Computed values

Calculations on the (Al_Si + Al_Si) complex in 4H-SiC (space group P6_3mc) (4H polytype, charge 0, spin 1, on the quasi-cubic site of Si and the quasi-cubic site of Si, about Cs symmetry, nucleus: Si with 4 C at 1.83 to 1.90 Å, 1.83 Å from the atom with the most spin) with HSE06 (remark: the ground state is unsure; probably depends on the cell's size) yield a site spin magnetisation (Voronoi-cell integration) of 0.000 electrons, a PAW-sphere s spin population of the atom of -0.003 electrons, an atomic p spin population ρp (PAW sphere) of -0.007 electrons and a Nd↑ − Nd↓ in the atom's PAW sphere of 0.010 electrons.
With HSE06, we obtain for F on O's site next to La on Zr's site in HfZrO4 (space group Pc) (polar orthorhombic phase, Hf and Zr in alternate (001) planes, charge +1, spin 1/2, on the O site with 2 Hf and 1 Zr at a mean 2.11 Å, about C1 symmetry, nucleus: Hf with 7 O at 2.01 to 2.33 Å, 2.09 Å from the atom with the most spin) (remark: a lower, rearranged state exists) a site spin magnetisation (Voronoi-cell integration) of -0.012 electrons, a PAW-sphere s spin population of the atom of -0.001 electrons, an atomic p spin population ρp (PAW sphere) of -0.001 electrons and a Nd↑ − Nd↓ in the atom's PAW sphere of -0.011 electrons.